Calculated properties

alpha-tungsten silicide, (100) in-plane biaxial strain of -1.5% / DFT-PBE / lowest zone-center optical phonon frequency (negative if imaginary): 261.0 cm-1